First-principles data

compound  symmetry  theory  formation energy [eV atom⁻¹]
Ti3SnO8  P2, No. 3  r2SCAN meta-GGA  -2.94